First-principles data

Crystal & Symmetry & Case & lab value & Method & Remark & Result \\
\hline
sapphire (Al$_2$O$_3$) & - & Hf$_\text{Al}$–V$_\text{Al}$, charge +2, spin 2, about C1 symmetry, nucleus: O with 4 Al at 1.89 to 2.04 Å, 5.11 Å from the atom with the most spin & - & HSE & the ground state is unsure & ¹⁷O A-tensor eigenvalue of smallest magnitude 0.46 MHz; ¹⁷O principal hyperfine coupling constant (middle by magnitude) 0.55 MHz; oxygen-17 hyperfine interaction tensor eigenvalue farthest from zero -29.0 MHz; core contribution to the ¹⁷O Fermi contact term 8.22 MHz \\
zirconium-doped Ga$_2$O$_3$ in the α (R-3c) phase (Zr on 6.25% of Ga sites, 2.6×10²¹ Zr atoms per cm³) & - & periodic neutral impurities, r2SCAN lattice of the undoped host, spin-orbit coupling neglected & - & r²SCAN & the same calculation in HSE06 missed its lab check & m*$_{opt}$ ∥ c (undoped host, rigid bands, same n) 0.563 m₀; basal-plane (⊥ c) electron conductivity mass of the pristine host under equivalent rigid-band n-type doping 0.526 m₀ \\
($\bar{1}$11) face of monoclinic-phase HfO$_2$ hydroxylated to 2.3 terminal and 2.3 bridging OH nm⁻² with 2.3 coadsorbed H$_2$O nm⁻² & - & surface O atom (bonded to H and Hf, and to Hf of the adsorbate; donating an H bond to O; 0.3 Å below the adsorbate-free surface's top heavy atom; one of 2 alike) beside reacted Hf(NEtMe)4 (turned into C12H33HfN4 (with H from the slab, on Hf and O)), adsorbate coverage of 0.76 per nm² & - & r2SCAN+rVV10 & other products may be lower & O–H bond length 0.98 angstrom; O–Hf bond length 2.20 angstrom; substrate–adsorbate bond distance d(O–Hf) 2.18 angstrom; H···acceptor distance of the hydrogen bond donated to O 1.83 angstrom \\
Pt & Fm-3m & (553) surface, unreconstructed, vicinal to (111) & Pt (Fm-3m): work function 5.32 eV (Richardson plot, thermionic emission) & GGA-PBEsol & not checked against measurements & electron work function 5.60 eV \\